First-principles data

Calculations on rock-salt MgO with 8 Ca for Mg in 16 formula units (one quasi-random cell, stress-free, space group P1) with HSE06 on r2SCAN+rVV10 geometries (remark: not checked against measurements) yield a calculated band gap of 5.77 eV.

With HSE06 on r2SCAN+rVV10 geometries, we obtain for planar-constrained hexagonal h-AlN with 16.7% of the cations replaced by In (clamped to the wurtzite phase's (0001) plane at -1% biaxial strain, one quasi-random Al40In8N48 cell) (remark: this method missed its lab check) a calculated band gap (counting any defect levels) of 3.75 eV.

Calculations on the polar Pca2₁ phase of Hf₀.₅Zr₀.₅O₂ with 12.5 cat.% Sc and 12.5 cat.% Nb (stress-free, one quasi-random Hf12Zr12Sc4Nb4O64 cell) with HSE06 on r2SCAN+rVV10 geometries (remark: not checked against measurements) yield a calculated band gap (counting any defect levels) of 4.54 eV.

With DFT (PBEsol), we obtain for wurtzite AlN with Zn on 8.33% of the cation sites and Zr on 8.33% of the cation sites (stress-free, one quasi-random Al40Zn4Zr4N48 cell) (remark: the same calculation in HSE06 missed its lab check) a calculated band gap (counting any defect levels) of 2.34 eV.